DFT results

compound	space group	theory	theoretical optical absorption onset relative to Eg [eV]	direct absorption edge (α = 10 μm⁻¹) [eV]	linear absorption coefficient (direct transitions, 589 nm) [per μm]	photovoltaic efficiency limit of a 0.5 μm film from direct optical transitions [%]
Rb2SnIBr5	I4mm	r2SCAN+rVV10 shifted to the HSE06 gap	0.39	3.60	0.86	17.5